crystal & symmetry & case & theory & result \\
\hline
Cs$_2$KRbAu$_2$P$_2$ & Pm & - & r²SCAN+D3(BJ)-ATM & mean electron mass 0.37 electron masses \\
CaLa & P-3m1 & - & r²SCAN & density of states within about 0.2 eV of the Fermi level 1.385 states/eV per atom; mean Fermi velocity 2.566 10⁵ m/s; Drude plasma energy (mean over directions) 3.185 eV; Drude plasma energy (in the basal plane) 3.218 eV; Drude plasma energy (along c) 3.117 eV; resistivity times mean free path, ρλ (mean over directions) 16.65 10⁻¹⁶ Ω m² \\
TaNb4 & I4/m & - & GGA-PBEsol & volume 17.5 Å³ per atom \\
zinc-blende CdSe & F-43m & -1.5% uniaxial strain along [110] & LDA & lowest optical phonon at the zone centre (negative if imaginary) 177.4 cm⁻¹ \\
ordered CGe$_{0.6}$Si$_{0.4}$ & R3m & - & GGA-PBEsol & energy of formation 0.47 eV per atom \\
RuCoGaGe & F$\bar{4}$3m & - & MACE-MPA-0 (machine-learned potential) & volume 13.0 Å³ per atom \\
OsRuSb4 & P2/m & - & GGA-PBEsol & lowest optical phonon at the zone centre (negative if imaginary) 91.19 cm⁻¹ \\
Sr$_2$ZnTe$_2$F$_2$ & P$\bar{4}$m2 & +2.4% isotropic strain within the (100) plane & SevenNet-0+D3(BJ) (machine-learned potential) & energy relative to the unstrained cell 5.823 meV/atom; mean in-plane stress, positive in tension 1.666 GPa \\
ScCa2BiO6 & R3 & +2.25% shear strain between [0001] and [11-20] & GGA-PBEsol & energy relative to the unstrained cell 1.442 meV/atom; shear stress 1.562 GPa \\
Na$_2$HPS$_4$ & P1 & - & r²SCAN & bulk modulus 13 GPa \\
WSTe & R3m & (0001) in-plane biaxial strain of +2%, no out-of-plane cell relaxation & rVV10 & calculated band gap 0.16 eV \\
SrSn2S3 & P-3m1 & - & r²SCAN & hole mass (harmonic mean over directions) 0.238 m_e \\
WMo$_2$O$_8$ & P$\bar{3}$m1 & -1.5% isotropic strain within the (0001) plane & r²SCAN+rVV10 & volume 15.0 Å³ per atom \\
ZnIn2SnN4 & I-4 & +4.5% shear strain between [100] and [001] & HSE06 & calculated band gap 0.75 eV \\
LaCuAlSi2 & I-4m2 & - & MACE-MPA-0 (machine-learned potential) & shear modulus (Hill average) 45.36 GPa; Young's modulus (Hill average) 116.7 GPa; elastic constant C11 153.9 GPa; elastic constant C12 61.47 GPa; elastic constant C13 65.19 GPa; elastic constant C33 130.5 GPa \\
Mg$_3$CaO$_4$ & Cmmm & - & r²SCAN & volume 10.5 Å³ per atom \\